Computed values

## Hf5Zr4 in P63/mcm, partner: MgO(001), face: (1 1 0)
a learned potential, on a structure that it relaxed and DFT didn't results
adhesion energy per unit area on MgO(001) from a machine-learned interatomic potential (geometry optimized with the same potential, not DFT): 1.43 J/m2
MLIP wetting ratio with MgO(001) (MLIP-relaxed structure, no DFT relaxation): 0.32
interfacial energy with MgO(001) from a machine-learning potential (structure relaxed with the potential, not DFT): 2.00 J/m2